ωB97X-V predicts that the transition state of the gas-phase reaction MoOCl4 + Si(OH)(OSiH3)3 → Mo(OSi(OSiH3)3)(OH)Cl4 (singlet path; second reactant: a molecular model of a lone silanol; surface modeled: silica) has a H-O distance (breaking bond) of 1.35 Å, a H-O Mayer bond order (breaking bond) of 0.27, a Mo-O distance (forming bond) of 2.07 Å, a Mo-O Mayer bond order (forming bond) of 0.60, a H-O distance (forming bond) of 1.12 Å and a H-O Mayer bond order (forming bond) of 0.61. harmonic transition-state theory on optB88-vdW//rev-vdW-DF2 gives the reaction IrF2* + H* → IrF* + HF* on Ir(211) precovered with 3.7 N per nm² (slab cell with a surface area of 1.09 nm²) (remark: the same calculation in rev-vdW-DF2 missed its lab check on clean surfaces' barriers) a log10 of the backward rate constant in s⁻¹ (300 °C, per site at unit coverages) of 7.7. ωB97M-V//ωB97X-D3(BJ) gives gaseous SnMe3 (name: trimethyltin) a Sn 5p share of the orbital emptied by vertical ionization of 60 %, a Sn 5s share of the orbital emptied by vertical ionization of 14 %, a C 2p share of the orbital emptied by vertical ionization of 13 %, a H 1s share of the orbital emptied by vertical ionization of 7 % and a root-mean-square radius of the orbital emptied by vertical ionization of 1.9 Å. HSE06 on r2SCAN+rVV10 geometries predicts that a free-standing Hf$_{0.5}$Zr$_{0.5}$O$_{2}$ slab (parent phase: tetragonal P42/nmc, orientation: (001), cation layers: 6) (indexed on a 3.6 × 3.6 × 5.2 Å cell, Hf and Zr in alternate planes, with 1 × (3 O replaced by 2 N) on each face per 26 Å² cell) (remark: not checked against measurements; the film left that phase as it relaxed, and what it became depends on the search; the k-mesh can miss a band edge) has an ionisation energy (mean of both faces) of 7.59 eV, an electron affinity (mean of both faces) of 3.27 eV and a theoretical band gap (counting any surface states) of 4.32 eV. r2SCAN ΔSCF on r2SCAN+rVV10 geometries gives an O atom (bonded to H and O, and to Al of the surface) of intact adsorbed H2O2 on bare (10$\bar{1}$0) face of AlN (θ = 1.08 nm⁻²) (remark: not checked against measurements; at best metastable, as a reacted form is lower; less sure, as electrons probably drifted into a level that the hole pulls down) a core-level O 1s binding-energy shift (relative to O bonded to H and O in gaseous H2O2) of -1.05 eV and a final-state (screening) part of the O 1s shift (relative to O bonded to H and O in gaseous H2O2) of -2.71 eV. PBE0-D3(BJ)//ωB97X-D3(BJ) predicts that the gas-phase ion-pair formation e⁻ + C3F8 → i-C3F7⁺ + F⁻ + e⁻ (parent molecule: octafluoropropane) (remark: not checked against measurements) has a thermochemical threshold energy at 0 K of 11.62 eV. DFT-r2SCAN predicts that an O atom (bonded to 1 In and 2 Zn; 2.83 Å from the defect) at an O vacancy holding one H (charge -1; as H on metal; the missing O was bonded to 3 In and 1 Ga; nearest metals Ga at 2.0 Å, Ga at 2.2 Å, In at 2.3 Å, In at 2.3 Å and In at 2.9 Å) in amorphous InGaZnO4 (remark: not checked against measurements; a learned potential made the glass; metals trap two of the electrons, and in HSE06 such forms are almost never as stable as charge +1; includes a lasting rearrangement of the glass; without the cell's charged background, about 0.2 eV higher per unit of positive charge; with the core hole its sign may differ) has an initial-state O 1s binding-energy shift (relative to its element's mean in the defect-free film) of -0.62 eV and an initial-state O 1s binding-energy shift (relative to the same atom without the defect) of 0.09 eV. optB88-vdW//rev-vdW-DF2 gives the reaction BC* → B* + C* on Si-terminated TaSi2(10-12) (remark: the same calculation in rev-vdW-DF2 missed its lab check) an activation barrier from the adsorbed reactant of 1.56 eV. HSE06 on r2SCAN+rVV10 geometries gives Sc-substituted GaN in the layered hexagonal phase, kept flat, with Sc at 33.3% cation-site occupancy (lattice-matched in plane to wurtzite (0001), biaxially strained by -1%, one SQS supercell (Ga$_{32}$Sc$_{16}$N$_{48}$)) (remark: this method missed its lab check) a theoretical band gap (counting any defect levels) of 3.37 eV. RPBE//r2SCAN+rVV10 predicts that the etch step (*Si)(*SiH)SiF2 + HCl(g) → (*SiH)SiClF2 + *SiH (HCl breaking the Si-Si back bond; once the site has reacted with 1 HF) on H-Si(110) surface with each top Si atom singly terminated (A$_{cell}$ = 1.25 nm²) (remark: r2SCAN+rVV10 missed its lab check on barriers) has an activation barrier (from the adsorbed state) of 2.08 eV, a transition-state energy (relative to the separated reactants) of 2.10 eV and a reverse barrier of 3.39 eV. ωB97M-V//PBE0-D3(BJ) predicts that the gas-phase reaction InEt2(hmds) + NH3 → InEt(NH2)(hmds) + C2H6 (hmds: bis(trimethylsilyl)amido) (remark: not checked against measurements) has a reaction enthalpy at 298 K of -36.9 kJ/mol, a Gibbs energy of reaction at 298 K and 1 bar of -39 kJ/mol, a Gibbs energy of reaction at 500 K and 1 bar of -42 kJ/mol and a Gibbs energy of reaction at 700 K and 1 bar of -45 kJ/mol. rev-vdW-DF2 gives the reaction Mo(Cp)* + H* → Mo* + CpH* on Mo(110) (remark: this method missed its lab check; the saddle is only one stage's, and another may be higher; the barrier may be far too high, as the path may not begin at the reactant's lowest pose; DFT didn't follow the whole path) an activation barrier from the separately adsorbed reactants of 0.87 eV. DFT (LDA) predicts that a 5-layer stack of WSe2 in AbA CaC BcB CaC AbA stacking (stacking notation starts at the bottom, capitals mark anions) (remark: not checked against measurements) has a mean electrostatic potential at layer 2's atoms minus layer 1's (from the bottom) of 78.0 mV, a mean electrostatic potential at layer 3's atoms minus layer 2's (from the bottom) of 63.5 mV, a mean electrostatic potential at layer 4's atoms minus layer 3's (from the bottom) of -63.5 mV and a mean electrostatic potential at layer 5's atoms minus layer 4's (from the bottom) of -78.0 mV. transition-state theory on r2SCAN+rVV10 predicts that the reaction WF6 → WF5* + F* at a full inhibitor layer of bis(dimethylamino)dimethylsilane (bound by SiMe2(NMe2)2 + H* → SiC4H12N* + C2H7N; 2.1 per nm²) on amorphous SiO2 with 4.1 OH per nm² (1.45 nm² cell, gas at 10 Pa) (remark: not checked against measurements; an unconfirmed saddle; one patch of a glass that a learned potential made; the slab has a lower form; with estimated vibrations) has a log10 of the prefactor of the reaction from the adsorbed state in s⁻¹ (400 °C) of 10.6 and a log10 of the rate constant of the reaction from the adsorbed state in s⁻¹ (400 °C) of 0.2. ωB97X-D3(BJ) predicts that the transition state of the gas-phase addition Nb((CH3)3CN)(N(CH3)2)3 + SiH4 → Nb((CH3)3CNH)(N(CH3)2)3(SiH3) (singlet pathway) has a H-Si distance (breaking bond) of 1.92 Å, a H-Si Mayer bond order (breaking bond) of 0.38, a Nb-Si distance (forming bond) of 2.77 Å, a Nb-Si Mayer bond order (forming bond) of 0.64, a H-N distance (forming bond) of 1.34 Å and a H-N Mayer bond order (forming bond) of 0.34. r2SCAN+rVV10 gives the reaction N-H* + SiMe2(C2H4CF3)(NMe2) → N-SiMe2(C2H4CF3)* + HNMe2 (SiMe2(C2H4CF3)(NMe2) = (dimethylamino)dimethyl(3,3,3-trifluoropropyl)silane) on a-Si$_{3}$N$_{4}$ with an areal density of 4.3 per nm² for NH$_{2}$ and 4.3 per nm² for NH (in-plane cell area 1.16 nm²) (remark: not checked against measurements; its edge-sharing tetrahedra may be unusually reactive; one patch of a glass that a learned potential made; the slab has a lower form) a reaction energy (from the separated reactants to the adsorbed products) of -1.01 eV, a reaction energy (from the separated reactants to the separated products) of -0.58 eV and a desorption energy of the gaseous product of 0.44 eV. DFT-HSE06 gives oxygen interstitial close to the amorphous Al$_{2}$O$_{3}$/amorphous InGa$_{3}$Zn$_{2}$O$_{8}$ interface (0.9 Å into the amorphous InGa3Zn2O8 from interface 2, bonded to 1 Al + 1 Ga + 1 O at charge +2, bonded to 1 Ga + 1 In + 1 Zn at charge -2) (remark: one site in one model; includes a wider rearrangement of the stack; the defect moves or rebonds away from this site; not converged with the cell's size; its depth differs with its charge; this method missed its lab check; includes rebonding) a mass-weighted displacement ΔQ between the charge states (0/-2) of 27.2 amu^½ Å. HSE06 (partly with r2SCAN force constants) + T-matrix and Boltzmann transport predicts that Mg on Al's site in zinc-blende AlP (space group F-43m) (charge -1, no free-carrier scattering, 1e20 defects/cm³) (remark: the same calculation in r2SCAN missed its lab check on dopants that give free carriers; the defect's scattering is probably a little low) has a lattice thermal conductivity at 200 K of 116 W/(m K), a lattice thermal conductivity at 400 K of 55.7 W/(m K) and a lattice thermal conductivity at 600 K of 36.8 W/(m K). transition-state theory with Eckart tunneling on ωB97M-V//ωB97X-D3(BJ) (ωB97X-V for some structures) predicts that the gas-phase protolysis Ru(C2H5)Cp(CO)2 + HCOOH → Ru(C2H5)(HCOO)(CO)2 + CpH (remark: this method missed its lab check on rates) has a log10 of the reaction probability per collision (100 °C, high-pressure limit) of -25.1, a log10 of the reaction probability per collision (200 °C, high-pressure limit) of -21.1, a log10 of the reaction probability per collision (300 °C, high-pressure limit) of -18.5 and a log10 of the reaction probability per collision (400 °C, high-pressure limit) of -16.6. DFT-HSE06 gives an O vacancy next to Al at the Zr position in monoclinic zirconia (lowest-energy configuration for each charge state) (remark: the supercell may bias an open shell's anisotropy; a doubtful electronic state; not checked against measurements) a transition level above the valence band top at a hydrostatic volume change of -1.5% (+1/0) of 4.274 eV, a transition level above the valence band top at a hydrostatic volume change of +1.5% (+1/0) of 4.261 eV, a transition level above the valence band top at -2% biaxial strain in the (001) plane (+1/0) of 4.422 eV, a transition level above the valence band top at +2% biaxial strain in the (001) plane (+1/0) of 4.172 eV, a transition level above the valence band top at -1% strain under uniaxial stress along [100] (+1/0) of 4.286 eV and a transition level above the valence band top at +1% strain under uniaxial stress along [100] (+1/0) of 4.228 eV. DFT-PBEsol predicts that polar orthorhombic (Pca21) Hf0.5Zr0.5O2 with Sr on 6.25% of the cation sites and compensating vacancies on 3.12% of the O sites ((111) film at 0% biaxial strain, one quasi-random Hf15Zr15Sr2O62 cell, single domain, axis 1 the long one and 3 along the polarization as counted from fluorite) (remark: not checked against measurements) has a piezoelectric constant e33 of -1.34 C/m², a piezoelectric constant e31 of -1.13 C/m², a piezoelectric constant e32 of -1.71 C/m², a piezoelectric constant e15 of -0.26 C/m² and a piezoelectric constant e24 of 0.57 C/m². r2SCAN-D4//PBE0-D3(BJ) predicts that the gas-phase reaction SiH2I2 + NH3 → SiH2I(NH2) + HI (remark: not checked against measurements; the saddle lies below the separated products; the barrier from the reactants' complex may be much higher) has an activation enthalpy at 298 K (one step, from separated reactants) of 0.7 kJ/mol. ωB97M-V//ωB97X-D3(BJ) predicts that gas-phase negative ion formation via e⁻ + Ta(O)H$_{2}$ → TaH$_{2}$⁻ + O (remark: not checked against measurements; a ground state's spin is unsure) has a thermochemical threshold energy at 0 K of 7.49 eV. harmonic transition-state theory on r2SCAN+rVV10//rev-vdW-DF2 gives Mo(C$_{6}$H$_{6}$)(a) → Mo(a) + C$_{6}$H$_{6}$(a) on the Mo$_{3}$Si(110) surface terminated by Si (remark: the same calculation in rev-vdW-DF2 missed its lab check on barriers; a much lower path may exist; DFT didn't follow the whole path) a log10 of the forward rate constant in s⁻¹ (200 °C) of -16.2, a log10 of the forward rate constant in s⁻¹ (300 °C) of -11.4, a log10 of the forward rate constant in s⁻¹ (400 °C) of -8.0 and a log10 of the backward rate constant in s⁻¹ (300 °C, per site at unit coverages) of 4.4. ωB97M-V without VV10//ωB97X-D3(BJ) gives gaseous WOI2 (name: diiodooxotungsten) a dipole moment of 1.02 D. PBEsol + Boltzmann transport with a constant mean free path gives zirconium dodecaboride (ZrB$_{12}$) (space group Fm$\bar{3}$m) (r2SCAN-optimized geometry) (remark: the same calculation in r2SCAN missed its lab check) an ordinary weak-field Hall coefficient at 295 K (negative if electron-like) of -2.30 ×10⁻¹⁰ m³/C. r2SCAN-D4//ωB97X-D3(BJ) gives the gas-phase dissociative electron attachment e⁻ + BCl2(NEt2) → BCl2 + NEt2⁻ (remark: not checked against measurements) a thermochemical threshold energy at 0 K of 4.34 eV. TASK predicts that an O vacancy near the interface of orthorhombic Hf0.5Zr0.5O2(100) on amorphous SiO2 (5.7 Å into the orthorhombic Hf0.5Zr0.5O2 from interface 2, at a site bonded to 2 Hf + 1 Zr) (remark: one site in one model; the defect moves or rebonds away from this site; the same calculation in HSE06 missed its lab check) has a transition level above valence band of orthorhombic Hf0.5Zr0.5O2 (+2/0) of 4.19 eV. HSE06 (relaxed in HSE06) predicts that interstitial H in amorphous In-Zn oxide (In:Zn = 1:5) (mean over samples) (remark: a learned potential made the glass; not checked against measurements; the RPA puts such levels lower in energy; some of its traps are shallow in r2SCAN, and may ionise in a larger cell) has a transition level below conduction band (+1/-1, between each charge's most stable site) of -0.75 eV. RPBE predicts that the Sc-rich antiphase boundary on (2 1 0) with displacement vector 1/2[1 -1 1] in CsCl-type ScAl (remark: not checked against measurements) has an antiphase boundary energy (at the chemical potential of elemental Al) of 0.724 J/m². DFT-PBEsol predicts that Ni2ZnGe (space group Fm-3m) has a lattice constant a of 5.7246 Å. rev-vdW-DF2 predicts that coherently strained Os on Ir(100) (remark: the same calculation in r2SCAN+rVV10 missed its lab check on wetting) has an energy per atom to add monolayer 1 from the unstrained bulk metal (negative if it wets) of 0.55 eV, an energy per atom to add monolayer 2 from the unstrained bulk metal of 0.01 eV, an energy per atom to add monolayer 3 from the unstrained bulk metal of 0.17 eV, a change in surface energy from the first monolayer, against the bulk metal of 1.18 J/m², a binding energy per atom of the first monolayer against free atoms (positive if bound) of 8.17 eV and an energy per atom to bury the first monolayer under the substrate's top layer of -0.63 eV.